Simulation summary

Within PBEsol, TiCrIrZn (F-43m) (-2% uniaxial strain along [001]) is found to have a magnetization M of 0.73 μB per atom. Within PBEsol, CaTiCl5 (No. 15) is found to have a magnetization M of 0.14 μB per atom. InRuO3 (No. 62) (on the lattice of YRuO3) was studied in PBEsol, where its magnetization M equals 0.20 μB per atom. LiLa2RuO6 (P21/c) (-1% uniaxial strain along [100]) was studied in r2SCAN, where its magnetization M equals 0.30 μB per atom.